Computed values

monolayer GeSe on Nb(110) by r2SCAN+rVV10 (remark: the sheet didn't stay whole) -> work of separation without relaxation 4.192 J m⁻², interlayer distance 2.029 angstrom, contact work function 4.708 eV, vacuum level with the sheet relative to that without it 0.040 eV